Simulation summary

formula & symmetry & case & functional & remark & result & experiment \\
\hline
CuSiO3 & Pmma & tin atom occupying a silicon lattice site (Sn_Si), 1 in 6 & rVV10 & not the ground state & largest single-site spin moment (m_max) 0.659 μ_B & - \\
Mo3N2 & R-3m & - & DFT (LDA) & - & DOS within ~0.4 eV of EF 0.540 states/eV per atom & - \\
Ga5In3C6 & Pm & - & PET-MAD-S 1.6 (machine-learned potential) & - & average volume per atom 15 A^3/atom & - \\
GaZn2Rh4Hf & P4/mmm & neutral hafnium vacancy (V_Hf), 32-atom cell, from the pure elements & DFT-r2SCAN & - & E_form 5.0 eV & - \\
W3NbS7Se & P3m1 & neutral sulfur antisite on the tungsten site (S_W) (site 2 of 3), 36-atom cell & r2SCAN+D3(BJ) & - & DOS within ~0.4 eV of EF 0.248 states/eV per atom & - \\
(100)-oriented HfGeSe surface & P4/nmm & 7.4 Å film & DFT-r2SCAN & doubtful: the gap is so narrow that the bands may be crossed or inverted & theoretical electronic band gap 0.1 eV & - \\
(001)-oriented Pd8Ti surface & I4/mmm & 3.9 Å film & DFT-PBEsol & doubtful & DOS within ~0.2 eV of EF 1.105 states/eV per atom & - \\
In3Zn3Zr2 & Pmmm & molybdenum atom occupying a zirconium lattice site (Mo_Zr), 1 in 8 & DFT-r2SCAN & - & substitutional energy 2.3 eV & - \\
Al2Nb2Ti3C3 & R-3m & neutral carbon self-interstitial (C_i), 40-atom cell & rMS-RPBEl & - & DOS within ~0.4 eV of EF 0.366 states/eV per atom & - \\
Zn4Au3PdBa2 & P-4m2 & gallium atom occupying a gold lattice site (Ga_Au) (4-fold site), 1 in 12 & r2SCAN+SOC & doubtful: it includes the strain energy of another functional's geometry & substitutional energy 0.6 eV & - \\
B2 VRu & Pm-3m & La substituting for V, 1 in 16 & HSE12s & - & DOS within ~0.4 eV of EF 0.799 states/eV per atom & - \\
VTi2N3 & P2_1/m & - & DFT-PBEsol & - & shortest interatomic contact 2.044 angstrom & - \\
AgAl & C2/m & - & DFT-r2SCAN & - & DOS within ~0.2 eV of EF 0.253 states/eV per atom & - \\
Ca4Ag3Bi & R-3m & neutral Bi-on-Ca antisite (next to 5 Ag, 3 Bi and 6 Ca), 32-atom cell & DFT-PBEsol & - & DOS within ~0.4 eV of EF 0.492 states/eV per atom & - \\
MoPd8 & I4/mmm & - & DFT-r2SCAN & - & average volume per atom 15 A^3/atom & - \\
PtSrBaSi & - & (11-20) thin film, about 11 Å thick (on the ordered crystal's own axes) & HISS+SOC & - & workfunction 2.6 eV & - \\
GaAlCl4 & P21/c & (001) surface, 14.1 Å film & DFT-PBEsol & - & γ_surf 0.0 J/m² & - \\
SnGeSi2O8 & P-4 & nitrogen atom occupying an oxygen lattice site (N_O) (next to 1 Si), 1 in 16 & DFT-r2SCAN & - & theoretical electronic gap between occupied and empty levels 1.990 eV & - \\
Zn4S2SeTe & P-4m2 & - & DFT-PBEsol & - & theoretical largest eigenvalue gap in the neighborhood of the Fermi level 1.046 eV; theoretical electronic gap between occupied and empty levels 1.046 eV & - \\
(110)-oriented GaAu3Mg4 surface & P4/mmm & 4.6 Å film & DFT-PBEsol & - & γ_surf 0.9 J/m² & - \\
Cu4HfSc5 & P4/mmm & tantalum atom occupying a hafnium lattice site (Ta_Hf), 1 in 4 & r2SCAN+SOC & - & DOS within ~0.4 eV of EF 0.815 states/eV per atom & - \\
Co4Fe & P-6m2 & nickel atom occupying an iron lattice site (Ni_Fe), 16.7% Ni & DFT-PBEsol & - & unit-cell parameter a 2.460 angstrom; lattice parameter c 20.02 angstrom; average nearest-neighbor distance at the 12-coordinate dopant site 2.459 angstrom; relative change in mean atomic volume 1.254 % & - \\
PdS & P63/mmc & (11-20) surface, 9.0 Å film & DFT-PBEsol & - & theoretical electronic band gap 0.0 eV & bulk PdS (P42/m): band gap 1.6 eV \\
(11-20)-oriented CuNiSrSi surface & R3m & 8.1 Å film & DFT-PBEsol & - & workfunction 3.5 eV & - \\